Ga-Zn-O in the amorphous phase (Ga:Zn at. ratio 1:1), O atom (bonded to 3 Ga at 1.86 to 1.99 Å), undefected host, quenched structure no. 6; r2SCAN with semicore states (remark: such values missed their lab check; a learned potential made the glass); ¹⁷O quadrupole coupling C_Q (eQV_zz/h) 5.68 MHz
Ga-Zn-O in the amorphous phase (Ga:Zn at. ratio 2:1), O atom (bonded to 3 Ga; 3.39 Å from the defect) at an O vacancy holding one H (charge +1; as H on metal; the missing O was bonded to 3 Ga; nearest metals Ga at 1.8 Å, Ga at 1.9 Å, Ga at 2.9 Å, Ga at 3.5 Å and Zn at 3.5 Å); r²SCAN (remark: such values missed their lab check; a learned potential made the glass); ¹⁷O quadrupole coupling C_Q (eQV_zz/h) 3.05 MHz; electric-field-gradient (EFG) asymmetry η 0.19
amorphous InGaZnO_x (In/Ga/Zn molar ratio 3/2/1), O atom (bonded to 1 In, 2 Ga and 1 Zn; 2.64 Å from the defect) at an O vacancy (charge 0; the missing O was bonded to 2 In, 1 Ga and 1 Zn; nearest metals In at 1.7 Å, Ga at 1.8 Å, Zn at 2.2 Å, In at 2.4 Å and In at 3.4 Å); LAK on r2SCAN geometries (remark: such values missed their lab check; a learned potential made the glass); ¹⁷O quadrupole coupling C_Q (eQV_zz/h) 1.78 MHz
In-Ga-O in the amorphous phase (In:Ga at. ratio 1:1), O atom (bonded to 1 In and 2 Ga; 3.81 Å from the defect) at an O vacancy (charge +2; the missing O was bonded to 3 In and 1 Ga; nearest metals In at 2.0 Å, In at 2.1 Å, Ga at 2.3 Å, In at 2.5 Å and Ga at 3.3 Å); HSE06 on r2SCAN geometries (remark: such values missed their lab check; a learned potential made the glass); ¹⁷O quadrupole coupling C_Q (eQV_zz/h) 4.73 MHz